Computed values

## β-silicon carbide, substitutional Be on the Si site (BeSi), 3C polytype, charge 0, spin 1, about C2v symmetry, nucleus: C with 4 Si at 1.89 to 1.90 Å, 3.0 Å from the atom with the most spin, mean of 4 alike
DD-PBE0 on HSE06 geometries results
isotropic ¹³C hyperfine coupling constant: 4.34 MHz
axial component b of the carbon-13 hyperfine tensor (A∥ = a + 2b): 2.68 MHz
spin-up minus spin-down electron count in the atom's Voronoi cell: 0.047 electrons